With OFR2, we obtain for cubic ZrVW₄ [F-43m] a DOS near E_F (about ±0.2 eV) of 0.616 states/eV per atom.
With DFT (r2SCAN), we obtain for Mg6AgGa2 [P-62m] a DOS near E_F (about ±0.2 eV) of 0.327 states/eV per atom.
With hybrid DFT (HSE06), we obtain for orthorhombic Sc₂ZrO [Cmmm] a DOS near E_F (about ±0.2 eV) of 0.641 states/eV per atom and a mean carrier speed at the Fermi energy of 3.870 10⁵ m/s.
With PBEsol+SOC, we obtain for trigonal SrLaAu₂P₂ [P-3m1] (cell parameters taken from SrLaPt₂P₂) a DOS near E_F (about ±0.2 eV) of 0.361 states/eV per atom.
Calculations on rhombohedral Ag₂AuZn₃ [R-3m] with DFT (PBEsol) yield a DOS near E_F (about ±0.2 eV) of 0.286 states/eV per atom, an orientationally averaged unscreened plasma frequency of 7.024 eV, a basal-plane Drude plasma energy ħω_p of 7.011 eV, a directionally averaged resistivity–mean free path product of 10.40 10⁻¹⁶ Ω m², a product of resistivity and electron mean free path in the ab plane of 10.17 10⁻¹⁶ Ω m² and a ρ × λ parallel to the c axis of 10.88 10⁻¹⁶ Ω m².
Calculations on orthorhombic CaAg₄P₂ [Cmmm] (ε_biax = +1.6% in the (001) plane, all other strains zero) with DFT (PBEsol) yield a DOS near E_F (about ±0.2 eV) of 0.255 states/eV per atom, an E(ε) − E(0) of 5.987 meV atom⁻¹ and an average in-plane stress (tensile positive) of 3.232 GPa.
Calculations on rhombohedral Nb₂GaP [R-3m] (cell parameters taken from Zr₂GaP) with WC yield a DOS near E_F (about ±0.2 eV) of 0.708 states/eV per atom and a mean carrier speed at the Fermi energy of 3.541 10⁵ m/s.
With hybrid DFT (HSE06), we obtain for orthorhombic Sr₂Cu₂Al [Immm] (cell parameters taken from Sr₂Zn₂Al) a DOS near E_F (about ±0.2 eV) of 0.497 states/eV per atom.
With AM05, we obtain for orthorhombic CuGe₂P₃ [Imm2] (cell parameters taken from CuSi₂P₃) a DOS near E_F (about ±0.2 eV) of 0.070 states/eV per atom.
Calculations on orthorhombic MoAl₂Cu [Pmmm] (cell parameters taken from MoPt₂Cu) with r2SCAN+SOC yield a DOS near E_F (about ±0.2 eV) of 0.568 states/eV per atom and a mean carrier speed at the Fermi energy of 4.744 10⁵ m/s.
Calculations on orthorhombic BaSrPd₂Al₄ [Amm2] with r2SCAN+SOC yield a DOS near E_F (about ±0.2 eV) of 0.407 states/eV per atom.
With DFT (r2SCAN), we obtain for monoclinic ZnSbAs₂ [Cm] (cell parameters taken from SnSbAs₂) (remark: doubtful: it relaxed to a cell whose proportions differ from the given one's by over 8%) a DOS near E_F (about ±0.2 eV) of 0.432 states/eV per atom and a mean carrier speed at the Fermi energy of 4.521 10⁵ m/s.
With DFT (PBEsol), we obtain for CuZn2Al [I-4m2] a DOS near E_F (about ±0.2 eV) of 0.318 states/eV per atom, a mean carrier speed at the Fermi energy of 11.01 10⁵ m/s, an orientationally averaged unscreened plasma frequency of 9.278 eV, a basal-plane Drude plasma energy ħω_p of 9.450 eV, an intraband plasma frequency ω_p (E ∥ c) of 8.924 eV and a directionally averaged resistivity–mean free path product of 6.988 10⁻¹⁶ Ω m².
With MS2, we obtain for SnSe [I4/mmm] (at 2 GPa) a DOS near E_F (about ±0.2 eV) of 0.151 states/eV per atom and a mean carrier speed at the Fermi energy of 5.609 10⁵ m/s.
Calculations on tetragonal Ga₂AsSb [P4/nmm] with DFT (LDA) (remark: doubtful) yield a DOS near E_F (about ±0.2 eV) of 0.313 states/eV per atom.
Calculations on hexagonal VPdGa [P-62m] with optB86b-vdW+SOC yield a DOS near E_F (about ±0.2 eV) of 1.172 states/eV per atom, a max. atomic spin moment m_s of 0.436 Bohr magnetons and a largest absolute orbital contribution to an atom's magnetic moment of 0.001 Bohr magnetons.
Calculations on Sc2GeS [R-3m] with hybrid DFT (HSE06) yield a DOS near E_F (about ±0.2 eV) of 0.175 states/eV per atom and a mean carrier speed at the Fermi energy of 6.198 10⁵ m/s.
With DFT (r2SCAN), we obtain for Cu2Al3 [P-3m1] a DOS near E_F (about ±0.2 eV) of 0.215 states/eV per atom, a Hill-averaged shear modulus G_H of 64.07 GPa, a VRH Young's modulus of 162.7 GPa, an elastic stiffness coefficient c11 of 212.0 GPa, an elastic stiffness coefficient c12 of 85.76 GPa and an elastic stiffness coefficient c13 of 51.37 GPa.
With DFT (PBEsol), we obtain for GeSiC [P3m1] (at 12 GPa) a DOS near E_F (about ±0.2 eV) of 0.256 states/eV per atom.
With DFT (r2SCAN), we obtain for Pd (-0.75% (111) biaxial strain) a DOS near E_F (about ±0.2 eV) of 2.112 states/eV per atom, a mean carrier speed at the Fermi energy of 2.973 10⁵ m/s, an orientationally averaged unscreened plasma frequency of 7.419 eV, a basal-plane Drude plasma energy ħω_p of 7.545 eV, an intraband plasma frequency ω_p (E ∥ c) of 7.160 eV and a directionally averaged resistivity–mean free path product of 4.389 10⁻¹⁶ Ω m². Experiment gives unstrained Pd (Fm-3m) a plasma energy of 5.67 eV (from infrared Drude fit, optical) and a plasma energy of 5.5 eV.
Calculations on cubic TiNiIrAl [F-43m] (under 8 GPa pressure) with hybrid DFT (HSE06) yield a DOS near E_F (about ±0.2 eV) of 0.476 states/eV per atom and a mean carrier speed at the Fermi energy of 5.098 10⁵ m/s.
Calculations on orthorhombic NbNiAl₂ [Pmmn] (cell parameters taken from NbNiCu₂) with r2SCAN+rVV10 yield a DOS near E_F (about ±0.2 eV) of 0.594 states/eV per atom.
Calculations on monoclinic Au₂Ge₂BiSb [Pm] with HSEsol (remark: doubtful: it relaxed to a cell whose proportions differ from the given one's by over 8%) yield a DOS near E_F (about ±0.2 eV) of 0.382 states/eV per atom.
With DFT (PBEsol), we obtain for cubic MnAlTe [F-43m] (remark: not the ground state) a DOS near E_F (about ±0.2 eV) of 1.003 states/eV per atom, a mean carrier speed at the Fermi energy of 3.237 10⁵ m/s, a near-E_F spin polarization of -58.91 % and a max. atomic spin moment m_s of 3.744 Bohr magnetons.
Calculations on Mo2IrNi [Cmmm] with hybrid DFT (HSE06) yield a DOS near E_F (about ±0.2 eV) of 0.582 states/eV per atom and a mean carrier speed at the Fermi energy of 5.057 10⁵ m/s.
With DFT (r2SCAN), we obtain for tetragonal MgScTi [P4/nmm] a DOS near E_F (about ±0.2 eV) of 1.127 states/eV per atom, an orientationally averaged unscreened plasma frequency of 3.139 eV, a basal-plane Drude plasma energy ħω_p of 3.572 eV, an intraband plasma frequency ω_p (E ∥ c) of 2.013 eV, a directionally averaged resistivity–mean free path product of 15.93 10⁻¹⁶ Ω m² and a product of resistivity and electron mean free path in the ab plane of 12.56 10⁻¹⁶ Ω m².
Calculations on Hf2GaN [P63/mmc] with HISS yield a DOS near E_F (about ±0.2 eV) of 0.255 states/eV per atom, a Hill-averaged shear modulus G_H of 125.8 GPa, a VRH Young's modulus of 306.2 GPa, an elastic stiffness coefficient c11 of 347.5 GPa, an elastic stiffness coefficient c12 of 89.89 GPa and an elastic stiffness coefficient c13 of 109.5 GPa.
Calculations on hexagonal SrZn₂Ga₃ [P6/mmm] with hybrid DFT (HSE06) yield a DOS near E_F (about ±0.2 eV) of 0.335 states/eV per atom.
With vdW-DF-C09, we obtain for orthorhombic RuAl₃ [Pmmn] (cell parameters taken from AgAl₃) a DOS near E_F (about ±0.2 eV) of 0.634 states/eV per atom.
Calculations on L12 ZrRh3 [Pm-3m] (+2.4% biaxial strain in the (111) plane) with DFT (PBEsol) yield a DOS near E_F (about ±0.2 eV) of 0.937 states/eV per atom, a mean carrier speed at the Fermi energy of 4.154 10⁵ m/s, an E(ε) − E(0) of 25.01 meV atom⁻¹ and an average in-plane stress (tensile positive) of 10.54 GPa.
With DFT (PBEsol), we obtain for orthorhombic GaAl₂As₃ [Immm] a DOS near E_F (about ±0.2 eV) of 0.474 states/eV per atom, a Hill-averaged shear modulus G_H of 26.62 GPa, a VRH Young's modulus of 72.38 GPa, a polycrystalline Poisson's ratio ν (Hill average) of 0.360, a longitudinal wave speed c_L in a polycrystal of 4.812 km s⁻¹ and a polycrystalline transverse sound velocity of 2.253 km s⁻¹.
Calculations on tetragonal IrS₂ [P4₂/mnm] with DFT (r2SCAN) yield a DOS near E_F (about ±0.2 eV) of 0.850 states/eV per atom.